With HSE12, we obtain for the (110) surface of CaBiO2I (Cmcm) (5.2 Å film) an EA of 1.52 eV.